Calculated properties

Task: estimate the HSE result for Se substituting for C in tetragonal YC2 in I4/mmm (1 in 16).
Answer: substitution energy E_sub 1.4 eV

Task: estimate the r²SCAN result for a neutral O vacancy (site 8 of 8) in LiLa3Ti4O12 in Cm (40-atom cell).
Answer: near-Fermi-level density of states (DOS, window half-width ≈ 0.4 eV) 0.374 states/eV per atom

Task: estimate the HSE result for a two-dimensional (2D) nanosheet of Bi2NiF8.
Answer: IP 9.2 eV

Task: estimate the r²SCAN+D3(BJ) result for TaZrHfTe6 in No. 8.
Answer: Hf–neighbour distance averaged over the 6 closest atoms 2.866 angstrom and Zr–neighbour distance averaged over the 6 closest atoms 2.890 angstrom

Task: estimate the MS-PBEl result for the (11-20) surface of Nb2CSb in R-3m (8.2 Å film).
Answer: work function Φ 3.9 eV

Q: What does GGA-PBEsol give for Ag2In2S3O in Pm?
A: The ρ is 5.794 g cm⁻³, the mean NN distance is 2.301 angstrom, the length of lattice vector a is 6.420 angstrom, the b lattice parameter is 3.672 angstrom, the unit-cell edge length c is 6.812 angstrom and the ∠(a, c) of the conventional cell is 95.74 deg.

Task: estimate the HISS result for the (101) surface of SrGa6 in P4/nbm (9.5 Å film) (remark: doubtful).
Answer: near-Fermi-level density of states (DOS, window half-width ≈ 0.2 eV) 0.289 states/eV per atom

Task: estimate the GGA-PBEsol result for a substitutional Fe impurity at the Ge site in Bi2Ge3O9 in No. 176 (site fraction 1/6).
Answer: calculated occupied-unoccupied gap 0.367 eV

Q: What does r²SCAN give for the (100) surface of Ti2CoIn in C2/m (12.3 Å film)?
A: The mean NN distance is 2.436 angstrom, the separation of the film's two opposite outermost atomic planes is 11.56 angstrom and the smallest interatomic separation is 2.174 angstrom.

Task: estimate the r²SCAN+SOC result for a substitutional Ti impurity at the Sc site in Pt2Hf2Sc in No. 127 (site fraction 1/6).
Answer: near-Fermi-level density of states (DOS, window half-width ≈ 0.4 eV) 0.869 states/eV per atom

Q: What does EAM (force field) give for Cu3Ag2Co in No. 164?
A: The shear modulus (VRH average) is 34.08 GPa, the VRH Young's modulus is 93.49 GPa, the C11 is 176.5 GPa, the C12 is 94.99 GPa, the C13 is 85.09 GPa and the C33 is 210.5 GPa.

Q: What does HSE give for a neutral Mg vacancy defect (next to 6 Al, 1 Ba and 7 Mg) in Al5Mg7Ba in No. 8 (26-atom supercell, referenced to the pure elements) (remark: doubtful: it includes the strain energy of another functional's geometry)?
A: The E_form is 1.0 eV.

Task: estimate the HSE result for La8SiGe5 in I-4.
Answer: near-Fermi-level density of states (DOS, window half-width ≈ 0.4 eV) 0.284 states/eV per atom

Q: What does HSE give for a substitutional Cu impurity at the Zn site (site 2 of 4) in ordered Cd0.5Zn0.5S0.375Se0.625 in No. 156 (site fraction 1/12)?
A: The calculated occupied-unoccupied gap is 0.000 eV.

Q: What does r²SCAN give for a (110)-oriented surface of Nb2Mg2O7 in No. 12 (5.2 Å thick film)?
A: The calculated energy band gap is 4.1 eV.

Q: What does r²SCAN give for a substitutional Re impurity at the Bi site in Bi4Si3O12 in No. 220 (site fraction 1/8) (remark: doubtful: the result may have an error that comes from the set-up or the analysis)?
A: The maximum spin magnetic moment on a single atom is 1.203 Bohr magnetons.

Task: estimate the HSE result for a neutral Hf vacancy (site 2 of 2) in CaHf4S8 in R-3m (26-atom cell).
Answer: near-Fermi-level density of states (DOS, window half-width ≈ 0.4 eV) 0.303 states/eV per atom

Q: What does DFT-LDA give for a neutral Sb vacancy defect in SnCs2Sb2 in No. 15 (30 atoms per supercell)?
A: The net spin magnetic moment per cell is 1 Bohr magnetons and the maximum spin magnetic moment on a single atom is 0.234 Bohr magnetons.

Q: What does GGA-PBEsol give for neutral antisite Ti on the Ir sublattice in IrTiSi in No. 62 (24-atom supercell, referenced to the pure elements)?
A: The E_form is 1.4 eV.

Q: What does HSE give for Sn4P7N in No. 146 (remark: doubtful: it includes the strain energy of another functional's geometry)?
A: The enthalpy of formation is 0.1 eV per atom.

Q: What does GGA-PBEsol give for a (001)-oriented surface of Zn6NbTi5 in No. 71 (17.8 Å thick film)?
A: The calculated energy band gap is 0.0 eV.

Task: estimate the HISS result for a (110)-oriented surface of InSnAgSe3 in No. 63 (11.3 Å thick film).
Answer: IP 6.0 eV

Task: estimate the GGA-PBEsol result for PtTi5 in No. 65.
Answer: volume per atom 16 Å3/atom

Task: estimate the HISS result for a (101)-oriented surface of Sn2AlNb5 in No. 140 (4.6 Å thick film).
Answer: near-Fermi-level density of states (DOS, window half-width ≈ 0.2 eV) 0.568 states/eV per atom